DFT results

We ran SevenNet-l3i5 (machine-learned potential) on ordered Sr$_{0.5}$Ca$_{0.5}$HfO$_3$ (space group I-42m) (remark: without LO-TO splitting) and found that its ω$_{max}$(Γ) is 805 cm⁻¹.